Computed values

tetragonal NaTaO$_{3}$ by HSE06 => calculated least direct gap 4.21 eV [lab value: NaTaO3 (orthorhombic, Pnma): band gap = 4.1 eV (direct)]
chalcopyrite-type CuPN$_{2}$ by r²SCANh => calculated least direct gap 3.31 eV, density 5.34 g/cm³, energy above competing phases -18 meV/atom